Computed values

compound & space group & case & method & remark & result \\
\hline
HfTaN2 & P-3m1 & - & optB88-vdW & - & average volume per atom 11.4 Å3/atom \\
HfThCl8 & I-4m2 & +0.5% biaxial strain in the (110) plane & HSE06 & - & calculated direct band gap 4.705 eV \\
Ca2PdAu & Fm-3m, no. 225 & -0.5% biaxial strain in the (110) plane & r2SCAN & - & average volume per atom 22.4 Å3/atom \\
Ti2NbSi2 & P4/mbm, no. 127 & -1.5% uniaxial strain along [110] & OFR2 & - & DOS within ~0.2 eV of EF 0.469 states/eV per atom; strain energy Es 3.223 meV per atom; uniaxial normal stress (compression negative) -4.303 GPa \\
CdHg3ZnS5 & R3m, no. 160 & at 1.5 GPa & r2SCAN & - & lattice parameter a 4.057 Å; c 50.47 Å; ρ 6.507 g cm⁻³; avg. NN distance rNN 2.464 Å; smallest first-neighbour distance of cadmium 2.507 Å; distance from Cd to its farthest first-shell neighbor 2.511 Å \\
RbCd5 & P6/mmm, no. 191 & - & r2SCAN & - & average volume per atom 27.4 Å3/atom \\
TaV2C2 & Immm & - & HSE06 & - & DOS within ~0.2 eV of EF 0.302 states/eV per atom; G_VRH 135.4 GPa; E_VRH 345.7 GPa; VRH Poisson's ratio 0.276; polycrystalline longitudinal elastic wave velocity vl 6.933 km s⁻¹; transverse wave speed cT in a polycrystalline solid 3.855 km s⁻¹ \\
Be3ZnSeTe3 & Pm, no. 6 & +1% biaxial strain in the (100) plane & HSE06 & without LO-TO splitting & highest phonon wavenumber at q = 0 (without LO–TO splitting) 519 cm-1 \\
AlPS2TeSe & P1, no. 1 & - & r2SCAN & - & ΔEf -0.48 eV/atom \\
Cs5CuO2Te & P4/mmm, no. 123 & at 1 GPa & r2SCAN+D3(BJ)-ATM & doubtful & ε∞ (isotropic average) 3.604; mean long-wavelength refractive index 1.899 \\
TiSn3S8 & R-3m, no. 166 & - & HSE06 & - & calculated band-gap energy 1.43 eV \\
Ag3Au & P6_3/mmc, no. 194 & - & HSE06 & - & average volume per atom 17.7 Å3/atom \\